Simulation summary

| Compound | Space group | Case | Functional | Remark | Result |
|---|---|---|---|---|---|
| InAuI2 | C2/m | -0.5% uniaxial strain along [100] | HSE06 hybrid DFT | - | calculated smallest direct gap 1.985 eV; energy relative to the unstrained cell 0.006 meV/atom; uniaxial stress, positive in tension -0.011 GPa |
| D022 Ni$_{3}$Ta | I4/mmm | (100) in-plane biaxial strain of -2.4% | EAM (force field) | - | energy relative to the unstrained cell 11.01 meV/atom; mean in-plane stress, positive in tension -6.417 GPa |
| tetragonal CdLiCsTe$_{2}$ | I$\bar{4}$m2 | - | HSE06 hybrid DFT | - | volume 34.6 Å³/atom |
| trigonal Cu$_{2}$CaSe$_{2}$ | P$\bar{3}$m1 | - | DFT (PBEsol) | - | energy of formation -0.84 eV/atom |
| tetragonal ScBaGeF | P4/nmm | (110) in-plane biaxial strain of -1% | DFT (PBEsol) | - | volume 24.1 Å³/atom |
| trigonal Al$_{6}$P$_{2}$AsSb$_{3}$ | P3m1 | (11$\bar{2}$0) in-plane biaxial strain of -3% | r2SCAN meta-GGA | - | lattice constant a 4.060 Å; lattice constant c 19.86 Å; density 3.792 g/cm³; mean distance to the nearest neighbour 2.447 Å; shortest distance from As to its first shell of neighbours 2.426 Å; longest distance from As to its first shell of neighbours 2.490 Å |
| trigonal CoCu$_{2}$ | P$\bar{3}$m1 | - | DFT (PBEsol) | - | density of states within about 0.2 eV of the Fermi level 1.024 states/eV per atom; spin polarisation near the Fermi level -66.61 %; elastic constant C11 308.6 GPa; elastic constant C12 139.0 GPa; elastic constant C13 85.89 GPa; elastic constant C33 375.6 GPa |
| ZnHgS2 | Pmn21 | - | AM05 | - | hole mass (harmonic mean over directions) 0.396 m_e; shear modulus (Hill average) 14.42 GPa; highest zone-centre vibration of the computed cell 325.6 cm⁻¹; energy of mixing from ZnS and HgS in the P42/mnm structure 30.38 meV/atom; transverse speed of sound in a polycrystal 1.567 km/s |
| V4C3 | C2/m | - | r2SCAN+SOC | - | volume 9.9 Å³/atom |
| tetragonal Fe$_{2}$CaSi$_{2}$ | I4/mmm | uniaxial strain ∥ [100]: +1% | PET-OMat-S (machine-learned potential) | - | lowest optical phonon at the zone centre (negative if imaginary) 189.0 cm⁻¹ |
| orthorhombic Nb$_{2}$BaO$_{6}$ | Pbam | - | HISS | doubtful | hole mass (harmonic mean over directions) 1.686 m_e |
| Cd3Zn2Se2Te3 | Imm2 | +2% biaxial strain in the (010) plane | r2SCAN meta-GGA | - | lowest optical phonon at the zone centre (negative if imaginary) 30.12 cm⁻¹ |
| orthorhombic Ti$_{2}$PbCaO$_{6}$ | Pmm2 | - | r2SCAN meta-GGA | - | calculated band gap 2.78 eV |
| cubic Al$_{4}$Li$_{4}$SiGe$_{3}$ | P$\bar{4}$3m | - | DFT (PBEsol) | - | volume 17.5 Å³/atom |
| tetragonal Al$_{3}$Rh$_{2}$Mn | P4/mmm | - | SevenNet-0 (machine-learned potential) | - | volume 13.5 Å³/atom |
| rhombohedral MoNa$_{2}$Br$_{6}$ | R$\bar{3}$ | -4.5% strain along the [11$\bar{2}$0] axis, no transverse cell relaxation | HSE06 hybrid DFT | doubtful | calculated band gap 1.07 eV |